association complex formed by Al(C2H5)(CH3)Cl and Zn(C2H5)2 in the gas phase before they exchange ligands to yield Al(C2H5)2Cl and Zn(C2H5)(CH3), spin-zero state
functional: PW6B95-D3(BJ)//ωB97X-D3(BJ)
remark: not checked against measurements
enthalpy minus the summed enthalpies of the isolated reactants, all at 298 K: -75.5 kJ mol⁻¹

post-reactive complex for IrCl3 + AlH(CH3)2 → IrHCl2 + Al(CH3)2Cl (ligand exchange, gas phase), triplet state
functional: r2SCAN-D4//ωB97X-D3(BJ)
remark: not checked against measurements; strong spin-orbit coupling is left out
enthalpy minus the summed enthalpies of the isolated reactants, all at 298 K: -309.5 kJ mol⁻¹

reactant complex of the gas-phase abstraction Cu(dmap)2 + OH → Cu(CH3N(CH3)CH2C(CH3)O)(dmap) + H2O, singlet; dmap: 1-dimethylamino-2-propoxide
functional: r2SCAN-D4//ωB97X-D3(BJ)
remark: not checked against measurements
enthalpy minus the summed enthalpies of the isolated reactants, all at 298 K: -149.4 kJ mol⁻¹

prereaction complex for gas-phase formation of Ga(CH3O)3 and CH4 from Ga(CH3O)2(CH3) and CH3OH by protonolysis, spin-zero state
functional: ωB97M-V//ωB97X-D3(BJ)
remark: not checked against measurements
enthalpy minus the summed enthalpies of the isolated reactants, all at 298 K: -67.3 kJ mol⁻¹

post-reactive complex for HfF4 + SiH2I2 → HfF3I + SiH2FI (ligand exchange, gas phase), spin-zero state
functional: r2SCAN-D4//ωB97X-D3(BJ)
remark: not checked against measurements
enthalpy minus the summed enthalpies of the isolated reactants, all at 298 K: -49.2 kJ mol⁻¹

reactant complex of the gas-phase abstraction Ni(tmeda)Cl2 + NH2 → Ni(CH3N(CH2)CH2CH2N(CH3)CH3)Cl2 + NH3, doublet; tmeda: tetramethylethylenediamine
functional: ωB97M-V//ωB97X-D3(BJ)
remark: not checked against measurements; spin-contaminated
enthalpy minus the summed enthalpies of the isolated reactants, all at 298 K: -72.4 kJ mol⁻¹

product complex of the gas-phase ligand exchange Nb((CH3)3CN)(N(CH3)2)3 + Si2H6 → NbH((CH3)3CN)(N(CH3)2)2 + CH3N(CH3)SiH2SiH3, spin-zero state
functional: PW6B95-D3(BJ)//ωB97X-D3(BJ)
remark: not checked against measurements
enthalpy minus the summed enthalpies of the isolated reactants, all at 298 K: -5.1 kJ mol⁻¹

encounter complex of NiCl2 and GeH4 en route to the oxidative-addition product NiH(GeH3)Cl2 in the gas phase, triplet state
functional: PW6B95-D3(BJ)//ωB97X-D3(BJ)
remark: not checked against measurements
enthalpy minus the summed enthalpies of the isolated reactants, all at 298 K: -26.4 kJ mol⁻¹

prereaction complex for gas-phase formation of Ti(OH)4 and HF from Ti(OH)3F and H2O by protonolysis, spin-zero state
functional: ωB97M-V//ωB97X-D3(BJ)
remark: not checked against measurements
enthalpy minus the summed enthalpies of the isolated reactants, all at 298 K: -36.4 kJ mol⁻¹

product complex of the gas-phase abstraction NbH3Cp2 + O → NbH2Cp2 + OH, triplet state
functional: PW6B95-D3(BJ)//ωB97X-D3(BJ)
remark: not checked against measurements
enthalpy minus the summed enthalpies of the isolated reactants, all at 298 K: -197.5 kJ mol⁻¹

intermediate of the gas-phase ligand exchange Rh(EtCp)(CO)2 + Al(CH3)3 → Rh(CH3)(CO)2 + Al(EtCp)(CH3)2, singlet state, old and new bonds both present
functional: PW6B95-D3(BJ)//ωB97X-D3(BJ)
remark: not checked against measurements
enthalpy minus the summed enthalpies of the isolated reactants, all at 298 K: 17.1 kJ mol⁻¹

post-reactive complex for TaF5 + In(CH3)3 → Ta(CH3)F4 + In(CH3)2F (ligand exchange, gas phase), spin-zero state
functional: PW6B95-D3(BJ)//ωB97X-D3(BJ)
remark: not checked against measurements
enthalpy minus the summed enthalpies of the isolated reactants, all at 298 K: -108.8 kJ mol⁻¹

reactant complex of the gas-phase ligand exchange TiHCpCl2 + BH3 → TiH2CpCl + BH2Cl, spin-zero state
functional: PBE0-D3(BJ)//ωB97X-D3(BJ)
remark: not checked against measurements
enthalpy minus the summed enthalpies of the isolated reactants, all at 298 K: -174.3 kJ mol⁻¹

intermediate of the gas-phase oxidative addition NbHCp2 + SiH4 → NbH2(SiH3)Cp2, spin triplet, original bonds retained alongside the new ones
functional: PW6B95-D3(BJ)//ωB97X-D3(BJ)
remark: not checked against measurements
enthalpy minus the summed enthalpies of the isolated reactants, all at 298 K: 58.8 kJ mol⁻¹

prereaction complex for gas-phase formation of AlH(NH2)2 and CH4 from AlH(CH3)(NH2) and NH3 by protonolysis, spin-zero state
functional: PBE0-D3(BJ)//ωB97X-D3(BJ)
remark: not checked against measurements
enthalpy minus the summed enthalpies of the isolated reactants, all at 298 K: -88.7 kJ mol⁻¹

the product complex of the gas-phase silylation HfI4 + SiHCl3 → Hf(SiCl3)I3 + HI, singlet
functional: r2SCAN-D4//ωB97X-D3(BJ)
remark: not checked against measurements
enthalpy minus the summed enthalpies of the isolated reactants, all at 298 K: 163.7 kJ mol⁻¹

intermediate of the gas-phase reaction RuCp2 + Si(OH)(OSiH3)3 → RuCp(OH) + Si(OSiH3)3(cyclo[CHCHCHCHCH]), singlet, with both the old and the new bonds; second reactant: a molecular model of a lone silanol; surface modeled: silica
functional: ωB97M-V//ωB97X-D3(BJ)
remark: not checked against measurements
enthalpy minus the summed enthalpies of the isolated reactants, all at 298 K: 197.1 kJ mol⁻¹

post-reactive complex for MoF6 + GeH4 → MoHF5 + GeH3F (ligand exchange, gas phase), spin-zero state
functional: PBE0-D3(BJ)//ωB97X-D3(BJ)
remark: not checked against measurements
enthalpy minus the summed enthalpies of the isolated reactants, all at 298 K: 36.5 kJ mol⁻¹

reactant complex of the gas-phase reaction Ru(cyclo[CHCHCHCHN])(EtCp) + SiH(OSiH3)3 → RuH(cyclo[CHCHCHCHN]) + Si(OSiH3)3(cyclo[C(CH2CH3)CHCHCHCH]), singlet; second reactant: a molecular model of a hydride; surface modeled: silica
functional: PW6B95-D3(BJ)//ωB97X-D3(BJ)
remark: not checked against measurements
enthalpy minus the summed enthalpies of the isolated reactants, all at 298 K: -37.8 kJ mol⁻¹

association complex formed by TiHF3 and BH3 in the gas phase before they exchange ligands to yield TiH2F2 and BH2F, spin-zero state
functional: r2SCAN-D4//ωB97X-D3(BJ)
remark: not checked against measurements
enthalpy minus the summed enthalpies of the isolated reactants, all at 298 K: -194.2 kJ mol⁻¹

prereaction complex for gas-phase formation of InF3 and CH4 from In(CH3)F2 and HF by protonolysis, spin-zero state
functional: PW6B95-D3(BJ)//ωB97X-D3(BJ)
remark: not checked against measurements
enthalpy minus the summed enthalpies of the isolated reactants, all at 298 K: -57.2 kJ mol⁻¹

the reactant complex of the gas-phase oxidative addition Rh(Me-amd)(CO)2 + HBr → RhH(Me-amd)Br(CO)2, singlet; Me-amd: N,N'-dimethylacetamidinate
functional: r2SCAN-D4//ωB97X-D3(BJ)
remark: not checked against measurements
enthalpy minus the summed enthalpies of the isolated reactants, all at 298 K: -45.0 kJ mol⁻¹

prereaction complex for gas-phase formation of Ir(PH2)F5 and HF from IrF6 and PH3 by protonolysis, spin multiplicity 4
functional: r2SCAN-D4//ωB97X-D3(BJ)
remark: not checked against measurements; strong spin-orbit coupling is left out
enthalpy minus the summed enthalpies of the isolated reactants, all at 298 K: -18.0 kJ mol⁻¹

reactant complex of the gas-phase protolysis Al(CH3CH(CH3)O)(CH3)2 + CH3CH2OH → Al(CH3CH2O)(CH3)2 + CH3CH(CH3)OH, spin-zero state
functional: PW6B95-D3(BJ)//ωB97X-D3(BJ)
remark: not checked against measurements
enthalpy minus the summed enthalpies of the isolated reactants, all at 298 K: -84.5 kJ mol⁻¹